DFT results

| crystal | symmetry | system | functional | remark | result |
|---|---|---|---|---|---|
| wurtzite ZnSe | P63mc | neutral Zn vacancy, 36-atom cell, Se-rich | PET-OMat-S (machine-learned potential) | - | formation energy 1.54 eV |
| double perovskite WMgSr₂O₆ | I4/m | (100) surface, 11.0-Å-thick slab | DFT-r2SCAN | - | ionization potential 5.58 eV |
| BiSnSbTe₄ | - | ultrathin sheet | HSE06@PBE | - | electron affinity 4.23 eV |
| TiMgO₃ | - | N on the O site in a sheet, substitution level 1/18 | DFT-PBEsol | doubtful | electron affinity 3.81 eV |